Mn8Ga3Ge [Amm2] / HSE06 / magnetization M 2.62 μ_B/atom
SrCuCo2F8 [Cmmm], (100) facet, 10.2 Å film / HISS / magnetization M 0.58 μ_B/atom
MnCo4 [I4/m], (100) facet, 8.2 Å film / PBEsol / magnetization M 1.77 μ_B/atom
CaIrO3 [R-3], (0001) facet, 4.8 Å film / HSE06 / magnetization M 0.20 μ_B/atom